First-principles data

Within PBEsol+DMFT, the (11-20) surface of PbRuTeO6 (space group P312) (5.3 Å film) is found to have a highest long-lived on-site d-electron moment in the paramagnetic (PM) phase of 0.249 Bohr magnetons and a max. d-shell μ_inst of 1.552 Bohr magnetons. Within PET-OMAD-S (machine-learned potential), the (101) face of InAg2Y3 (space group P4/mmm) (thickness t = 6.8 Å) is found to have a surface energy σ of 1.2 J m-2. Fe substituting for Al (next to 4 Al and 8 Ni) in Ni5Al3 (space group Cmmm) (1 in 12) was studied in DFT-HSE06 (remark: doubtful: it includes the strain energy of another functional's geometry), where its substitution energy equals 1.4 eV. Ga3In3SSe5 (space group Cm) was studied in HSE06+D3, where its calculated smallest direct gap equals 1.580 eV. Cu_i^× in BaSnF6 (barium hexafluorostannate) (space group Fm-3m) (32-atom supercell) was studied in HSE06+SOC, where its calculated E_gap (HOMO-LUMO) equals 1.465 eV, its M_tot per cell equals 1 Bohr magnetons, its maximum spin magnetic moment on a single atom equals 0.305 Bohr magnetons and its largest absolute orbital contribution to an atom's magnetic moment equals 0.001 Bohr magnetons. The (10-10) face of V2Ti (space group P6_3/mmc) (thickness t = 8.7 Å) was studied in SOGGA, where its vacuum work function equals 4.0 eV. Ca5As4P4 (space group C2/m) was studied in PET-OMAD-S (machine-learned potential), where its Voigt–Reuss–Hill shear modulus equals 35.14 GPa, its VRH Young's modulus equals 85.22 GPa, its Voigt-Reuss-Hill Poisson ratio ν_VRH equals 0.212, its isotropic aggregate V_P equals 5.285 km/s, its polycrystalline shear wave velocity equals 3.193 km/s and its Θ_D (elastic) equals 368.9 K. Within DFT-HSE06, a neutral Mg vacancy in KLiMgO2 (space group C2/m) (30-atom cell, from the pure elements) (remark: doubtful: it includes the strain energy of another functional's geometry) is found to have a formation energy E_f of 7.5 eV. Within r²SCAN+rVV10, Ba2CoNiGa4 (space group P-1) (remark: doubtful: it includes the strain energy of another functional's geometry) is found to have a ΔE_mix vs. Cmcm BaNiGa2 and Cmcm BaCoGa2 of -1.078 meV/atom. Within HISS, the (001) surface of VPd (space group P4/nmm) (5.9 Å film) (remark: doubtful: it includes the strain energy of another functional's geometry) is found to have a surface energy σ of 1.7 J m-2. Cu_Pt in ZnPt4La (space group F-43m) (substituted fraction x = 1/16) was studied in MACE-MPA-0 (machine-learned potential), where its substitution energy equals 0.3 eV. Fe_Zn^× in ZnFe2MnN (space group P4/mmm) (30-atom supercell) was studied in DFT-PBEsol, where its D(E) averaged from about 0.4 eV below to about 0.4 eV above E_F equals 0.964 states/eV per atom, its spin polarization near the Fermi level equals -19.79 %, its M_tot per cell equals 28.16 Bohr magnetons and its maximum spin magnetic moment on a single atom equals 3.057 Bohr magnetons. Within HSE03, the (010) face of Sn4NiPd (space group P2_1/c) (thickness t = 7.0 Å) (remark: doubtful: it includes the strain energy of another functional's geometry) is found to have a surface energy σ of 0.6 J m-2. Within PET-OMat-S (machine-learned potential), Ni3CoB4 (space group Pm) is found to have a polycrystalline shear wave velocity of 3.927 km/s and a Θ_D (elastic) of 655.3 K. Within r²SCAN+SOC, Se_P in Pt2YSrP2 (space group P-3m1) (substituted fraction x = 1/8) is found to have a D(E) averaged from about 0.4 eV below to about 0.4 eV above E_F of 0.275 states/eV per atom. CuNi2W (space group P4/mmm) was studied in DFT-r2SCAN, where its volume equals 12 Å³ per atom. Within DFT-PBEsol, the (101) face of K2SCl4Br2 (space group I4/m) (thickness t = 11.3 Å) is found to have a surface energy σ of 0.1 J m-2. Within DFT-HSE06, Al5GaP3As3 (space group Pmm2) is found to have a calculated widest DOS gap near the Fermi level E_F of 2.022 eV and a calculated E_gap (HOMO-LUMO) of 2.022 eV. Y4Ir2Pd (space group C2/m) was studied in DFT-r2SCAN, where its D(E) averaged from about 0.4 eV below to about 0.4 eV above E_F equals 0.493 states/eV per atom. CuRh4 (space group I4/m) was studied in DFT-PBEsol (remark: without LO-TO splitting), where its ω_max(Γ) equals 232 cm⁻¹. Within DFT-HSE06, Pt_Au in Zn3AuSr4 (space group Pmm2) (substituted fraction x = 1/4) is found to have a D(E) averaged from about 0.4 eV below to about 0.4 eV above E_F of 0.641 states/eV per atom. Within DFT-PBEsol, the (110) face of AlPd2Zr2Sb (space group I-42d) (thickness t = 11.0 Å) is found to have an average nearest-neighbor distance of 2.615 Å, an extent of the slab's atomic coordinates along the surface normal of 9.127 Å and a shortest interatomic distance d_min of 2.543 Å. The (100) face of GaTi3C (space group P4/mbm) (thickness t = 5.8 Å) was studied in DFT-HSE06 (remark: doubtful: it includes the strain energy of another functional's geometry), where its surface energy σ equals 2.4 J m-2. The (001) surface of BaPt4Si4 (space group I4/m) (6.9 Å film) was studied in r²SCAN+SOC, where its vacuum work function equals 4.1 eV. Within DFT-HSE06, Sn_Ti (site 2 of 2) in Ti3La4O12 (space group R-3) (substituted fraction x = 1/6) is found to have an a-axis lattice constant of 5.584 Å, a lattice parameter c of 26.21 Å, an average distance from the impurity site to the 6 nearest atoms of 2.053 Å and a ΔV/V (per-atom volumes) of 1.579 %. Hf_Zr^× in Nb2ZrHf3N6 (space group P-6m2) (48-atom supercell) was studied in HISS, where its D(E) averaged from about 0.4 eV below to about 0.4 eV above E_F equals 0.260 states/eV per atom. Within vdW-DF2, V_Na^× in NaBiTi2O6 (sodium bismuth titanate) (space group P4mm) (40-atom supercell) (remark: doubtful) is found to have a M_tot per cell of 0.102 Bohr magnetons and a maximum spin magnetic moment on a single atom of 0.007 Bohr magnetons. The (110) face of CrMoNbTa (space group F-43m) (thickness t = 8.9 Å) was studied in DFT-HSE06, where its vacuum work function equals 4.6 eV. Ag2Cs3I (space group C2/c) was studied in DFT-r2SCAN, where its E_form equals -0.5 eV/atom. V_O^× (site 3 of 4) in Ga2AlLi3O6 (space group Cm) (36-atom supercell, referenced to the pure elements) was studied in r²SCAN+rVV10, where its formation energy E_f equals 5.6 eV. Within MS0, Pd_Ta in Ta2O5 (tantalum pentoxide) (space group Cmmm) (8.33% Pd doping) is found to have a M_tot per cell of 1 Bohr magnetons and a maximum spin magnetic moment on a single atom of 0.327 Bohr magnetons. KNaAl2Si2 (space group P4mm) was studied in AM05, where its calculated E_gap (HOMO-LUMO) equals 0.000 eV.